Simulation summary

C49 TiSi2 in Cmcm, Ge substituting for Si (12-fold site), 12.5% Ge by DFT-PBE → mean density of states in a window of roughly ±0.4 eV centred on EF 0.286 states/eV per atom
Ga2Al2N3P in Cm, neutral N(P), periodic cell with 32 atoms by DFT (LDA) → mean density of states in a window of roughly ±0.4 eV centred on EF 0.028 states/eV per atom
ZrTaB4 in P6/mmm, neutral O interstitial, 24-atom cell by DFT-PBEsol → mean density of states in a window of roughly ±0.4 eV centred on EF 0.209 states/eV per atom
Ti2Ta2NbVC6 in Amm2, neutral Va(C) (site 3 of 6), periodic cell with 24 atoms by DFT-r2SCAN → mean density of states in a window of roughly ±0.4 eV centred on EF 0.365 states/eV per atom